Computed values

Formula  Case  Functional  Result  experiment
β-NaFeO2-type zinc germanium nitride  r²SCAN-relaxed geometry  mTASK  calculated electronic band gap 2.74 eV  band gap = 3.4 eV (direct)
antigorite m = 17 (H₆₂Mg₄₈O₁₄₇Si₃₄)  -  DFT-LDA  ΔEf -2.58 eV/atom  formation enthalpy = -71425 kJ/mol (antigorite, 298.15 K)